Formula & Symmetry & System & Functional & Remark & Result \\
\hline
CaZnOS & P6$_{3}$mc & N substitutional on O & HSE06 & - & trap level E$_{t}$ − E$_{v}$ (1+/0) 0.45 eV; donor ionization energy (1+/0) 3.59 eV; acceptor ionization energy (0/1-) 1.90 eV; trap depth E$_{c}$ − E$_{t}$ (0/1-) 2.14 eV \\
CaZn(CO$_{3}$)$_{2}$ & R$\bar{3}$ & Li substitutional on Ca, in the growth that favours it most & r²SCAN with HSE06 band edges & further charges may be stable & formation energy E$_{f}$ of the defect with charge 0 for a Fermi level at the top of the valence band 1.34 eV; formation energy E$_{f}$ of the defect with charge -1 for a Fermi level at the top of the valence band 2.81 eV \\
ordered InAs$_{0.25}$P$_{0.75}$(100) surface & P$\bar{4}$3m & top layer a half-occupied layer of P, then 2 In, from the bulk band edges & HSE06 & - & ionization potential (IP) 5.58 eV \\
SrSn(PO4)2 & C2/c & interstitial H & DD-RSH-CAM & - & trap level E$_{t}$ − E$_{v}$ (1+/1-) 6.02 eV; trap depth E$_{c}$ − E$_{t}$ (1+/1-) 2.37 eV \\
ordered Hf$_{0.5}$Zr$_{0.5}$O$_{2}$ & Pc & defect pair of a Sc substitutional on Hf and a Si substitutional on Hf, an ordered alloy & PBE0 & some electrons of Sc_Hf–Si_Hf(-3) may be the host's own; some electrons of Si_Hf(-2) may be the host's own & binding energy of the complex (energy cost of separating the pair) for (Sc$_\text{Hf}$-Si$_\text{Hf}$)′′′ formed from Sc$_\text{Hf}$′ + Si$_\text{Hf}$′′ -0.15 eV \\
ZrPdCuSi2 & I-4m2 & dilute Ta solute & r2SCAN & it replaces Zr; with a chemical potential of -2.37 eV for the replaced atom & heat of solution with respect to the pure elemental solute -0.17 eV \\
defect chalcopyrite ZnGa$_{2}$Se$_{4}$ & - & neutral vacancy on the Ga sublattice, site 2c at 0 0.5 0.25, Ga-rich & r2SCAN & - & energy of formation 3.51 eV \\
4H-SiC & - & defect pair of a F substitutional on C and O at an interstitial site & HSE06 & at or just beyond a band edge in HSE06 & acceptor ionization energy (0/1-) 3.15 eV; trap depth E$_{c}$ − E$_{t}$ (0/1-) -0.01 eV \\
spodumene (LiAlSi$_{2}$O$_{6}$) & - & F substitutional on O, site 8f at 0.13 0.27 0.7 & HSE06 & - & trap level E$_{t}$ − E$_{v}$ (1+/1-) 5.93 eV; trap depth E$_{c}$ − E$_{t}$ (1+/1-) 1.61 eV \\
tetragonal Heusler Rh$_{2}$FeSn(001) surface & - & top layer 2 Rh, then FeSn and, on the other side, top layer FeSn, then 2 Rh & r2SCAN & - & γ$_{avg}$ 2.19 J/m^2; half the trace of the mean surface stress tensor (tensile positive) 1.6 N/m \\
Ba$_{3}$Pt$_{4}$In$_{4}$(001) surface & Immm & top layer a half-occupied layer of BaPt$_{2}$, then Ba & r2SCAN & - & average surface stress (f$_{xx}$ + f$_{yy}$)/2 (positive in tension) 0.6 N/m \\
CuTi$_{2}$O$_{2}$(PO$_{4}$)$_{2}$(10$\bar{2}$) surface & P2$_{1}$/c & top layer O, then Ti & r2SCAN & - & outward relaxation of surface O atoms relative to the slab center -0.02 angstrom \\
K$_{2}$LiInAs$_{2}$ & Cmce & vacancy on the As sublattice, site 8f at 0 0.1 0.23 & DD-RSH-CAM & further charges may be stable & trap level E$_{t}$ − E$_{v}$ (2+/1+) 0.11 eV; trap depth E$_{c}$ − E$_{t}$ (2+/1+) 1.61 eV; trap level E$_{t}$ − E$_{v}$ (1+/0) 1.36 eV; donor ionization energy (1+/0) 0.36 eV; acceptor ionization energy (0/1-) 1.51 eV; trap depth E$_{c}$ − E$_{t}$ (0/1-) 0.21 eV \\
Ag$_{2}$CdSnSe$_{2}$S$_{2}$ & Fmm2 & - & r²SCAN+rVV10 & - & hull distance 24 meV per atom; E$_{coh}$ 3.24 eV atom⁻¹; crystallographic density D$_{x}$ 5.39 g/cm3; ΔE$_{f}$ with SOC -0.401 eV atom⁻¹ \\
Ag$_{3}$SbSe$_{4}$ & Pmn2$_{1}$ & Si substitutional on Sb, in the growth that favours it most & r²SCAN+rVV10 with HSE06 band edges & - & formation energy E$_{f}$ of the defect with charge 0 for a Fermi level at the top of the valence band 0.70 eV; formation energy E$_{f}$ of the defect with charge -1 for a Fermi level at the top of the valence band 0.75 eV \\
SrPb$_{2}$P$_{2}$ & R$\bar{3}$m & - & r²SCAN+rVV10 & - & computed single-layer band gap 1.43 eV; computed energy gap of an isolated layer including spin–orbit effects 1.22 eV \\